At the HSE06@PBE level, the (100) surface of HfO2 (P42/nmc) (3.6 Å film) shows a calculated electronic band gap of 5.69 eV. In experiments on bulk HfO2 (phase not stated), the band gap is 5.93 eV.